{"compound": "amorphous Ga2O3", "system": "Ga atom (neighbours O at 1.82, 1.90, 1.92 and 1.96 Å; H at 1.75 Å; nearest metal Ga at 2.86 Å; 1.75 Å from the defect) at interstitial H (charge 0; as H on metal; nearest metals Ga at 1.8 Å, Ga at 2.2 Å, Ga at 2.6 Å, Ga at 2.8 Å and Ga at 3.4 Å)", "method": "r2SCAN", "remark": "a learned potential made the glass; this method's Ga and In couplings were 30 to 70% too small in two measured radicals; the isotropic part lacks core polarization; this form is never the stable one in HSE06", "isotropic ⁶⁹Ga hyperfine coupling [MHz]": -198, "principal ⁶⁹Ga hyperfine value (smallest in size) [MHz]": -157, "principal ⁶⁹Ga hyperfine value (middle in size) [MHz]": -217, "principal ⁶⁹Ga hyperfine value (largest in size) [MHz]": -220}
{"compound": "vacuum-separated ZrO2 (011) slab containing 7 cation planes and constructed from the non-centrosymmetric orthorhombic structure (space group Pca2_1)", "system": "polar axis [001], no adsorbates", "method": "HSE06 on r²SCAN+rVV10 geometries", "remark": "this method missed its lab check; it may have no barrier to the lower form; only metastable; the k-mesh can miss a band edge", "ionisation energy (from the bulk band edge, polarization's positive face) [eV]": 6.05, "ionisation energy (from the bulk band edge, polarization's negative face) [eV]": 7.83}
{"compound": "monoclinic HfZrO4", "space_group": "No. 7", "system": "interstitial Ga atom, atomically ordered alloy, minimum-energy site along the migration pathway", "method": "HSE06", "remark": "a rival form or path lies close; not checked against measurements", "lowest principal value of the elastic dipole (positive if it expands the crystal) (charge +3, Fermi level at the valence band top) [eV]": 14.9, "middle principal value of the elastic dipole (positive if it expands the crystal) (charge +3, Fermi level at the valence band top) [eV]": 20.3, "highest principal value of the elastic dipole (positive if it expands the crystal) (charge +3, Fermi level at the valence band top) [eV]": 41.5}
{"compound": "gadolinium-doped tetragonal HfO2 (space group P42/nmc) with Gd on 6.25% of its cation sites and compensating vacancies on 1.56% of its O sites", "system": "stress-free, Hf30Gd2O63 SQS supercell, one configuration", "method": "r²SCAN+rVV10", "mean Bader charge of Gd [e]": 2.22, "mean Bader charge of Hf [e]": 2.74, "mean Bader charge of O [e]": -1.37}